Simulation summary

| crystal | space group | method | result |
|---|---|---|---|
| orthorhombic Y₅Rh₂Ir | Pbam, no. 55 | DFT (r2SCAN) | Y 4d contribution to N(EF) in states per eV per Y atom 0.53; Rh 4d contribution to N(EF) in states per eV per Rh atom 0.20; Ir 5d contribution to N(EF) in states per eV per Ir atom 0.078 |
| orthorhombic La₈MgAl₂ | Immm, no. 71 | DFT (r2SCAN) | La 5d contribution to N(EF) in states per eV per La atom 1.30; La 4f contribution to N(EF) in states per eV per La atom 0.14; Al 3p contribution to N(EF) in states per eV per Al atom 0.43 |
| Sr2U3S8 | C2/m | r²SCAN+rVV10 | Sr 4d contribution to N(EF) in states per eV per Sr atom 0.017; U 6d contribution to N(EF) in states per eV per U atom 0.12; U 5f contribution to N(EF) in states per eV per U atom 1.08; S 3p contribution to N(EF) in states per eV per S atom 0.028 |
| rhombohedral ordered SnTe₀.₅S₀.₅ | R-3m, no. 166 | r²SCAN+rVV10 | Sn 5s contribution to N(EF) in states per eV per Sn atom 0.001; Sn 5p contribution to N(EF) in states per eV per Sn atom 0.009; Te 5s contribution to N(EF) in states per eV per Te atom 0.003; Te 5p contribution to N(EF) in states per eV per Te atom 0.002; S 3p contribution to N(EF) in states per eV per S atom 0.002 |